Computed values

## La2Pd4Ge3As (P4mm), (104) surface
r2SCAN results
γ_surf: 1.00 J/m2